PBEsol predicts that an As atom occupying a Si lattice site in Hf2PdSi2 in Immm (1 in 16) has a near-Fermi-level density of states (DOS, window half-width ≈ 0.4 eV) of 0.515 states/eV per atom.

HSE12 gives Sc4AsSb2Bi in P2/m a near-Fermi-level density of states (DOS, window half-width ≈ 0.4 eV) of 0.101 states/eV per atom.

PBEsol gives Fe substituting for Mn in Mn2PdNi9 in P4/mmm (25% Fe) a near-Fermi-level density of states (DOS, window half-width ≈ 0.4 eV) of 1.259 states/eV per atom, a spin polarization near the Fermi level of -18.89 %, a cell spin magnetic moment of 22.73 μ_B and a highest spin moment of any atom of 3.104 μ_B.

HSE06 gives Ru substituting for Rh in ScRh2NiB in P4/mmm (1 in 12) a near-Fermi-level density of states (DOS, window half-width ≈ 0.4 eV) of 0.266 states/eV per atom.

PBEsol gives Cd4LaLi in Pmma a near-Fermi-level density of states (DOS, window half-width ≈ 0.4 eV) of 0.540 states/eV per atom.

rev-vdW-DF2 predicts that an I atom occupying a Se lattice site in NbMoS3Se in P1 (1 in 6) has a near-Fermi-level density of states (DOS, window half-width ≈ 0.4 eV) of 0.489 states/eV per atom.

vdW-DF3-opt1 predicts that Mg14CuBi in P-6m2 has a near-Fermi-level density of states (DOS, window half-width ≈ 0.4 eV) of 0.430 states/eV per atom.

r2SCAN gives a S atom occupying an O lattice site (4-fold site) in PbO2 (lead dioxide) in Pnma (12.5% S) (remark: doubtful: the average over energy may be far from the value at the Fermi level itself, and can even change the other way) a near-Fermi-level density of states (DOS, window half-width ≈ 0.4 eV) of 0.119 states/eV per atom.

HSE06 gives a neutral Ta-on-Cr antisite in Ta3CrAl2C2 in P3m1 (32-atom cell) a near-Fermi-level density of states (DOS, window half-width ≈ 0.4 eV) of 0.294 states/eV per atom.

LAK gives a neutral Ag interstitial in Au5AgSi in P4/mmm (28-atom cell) a near-Fermi-level density of states (DOS, window half-width ≈ 0.4 eV) of 0.276 states/eV per atom.

r2SCAN gives a neutral Rh vacancy in Fe7Rh in Im-3m (32-atom cell) a near-Fermi-level density of states (DOS, window half-width ≈ 0.4 eV) of 0.631 states/eV per atom, a spin polarization near the Fermi level of -59.06 %, a cell spin magnetic moment of 80.25 μ_B and a highest spin moment of any atom of 3.038 μ_B.

PBEsol gives Ba substituting for La in La3Se4 in I-43d (1 in 12) a near-Fermi-level density of states (DOS, window half-width ≈ 0.4 eV) of 0.641 states/eV per atom.

HSE06 gives a Pd atom occupying a Co lattice site in LaCoIn5 in P4/mmm (1 in 4) a near-Fermi-level density of states (DOS, window half-width ≈ 0.4 eV) of 0.364 states/eV per atom.

r2SCAN predicts that Sr4YTe5 in I4/m has a near-Fermi-level density of states (DOS, window half-width ≈ 0.4 eV) of 0.326 states/eV per atom.

r2SCAN gives YbBi2O4Cl in P4/mmm a near-Fermi-level density of states (DOS, window half-width ≈ 0.4 eV) of 0.429 states/eV per atom.

PBEsol gives MgCu4In in F-43m a near-Fermi-level density of states (DOS, window half-width ≈ 0.4 eV) of 0.393 states/eV per atom.